compound & case & method & remark & N↑ − N↓ summed over all Cl atoms [electrons] & N↑ − N↓ summed over all O atoms [electrons] & N↑ − N↓ summed over all Zr atoms [electrons] \\
\hline
baddeleyite (zirconium dioxide) & Cl atom occupying an O lattice site, charge +2, spin 1/2, on the O site with 3 Zr at a mean 2.09 Å, about C1 symmetry & PBEsol on HSE06 geometries & this charge is never the stable one & 0.18 & 0.84 & -0.02 \\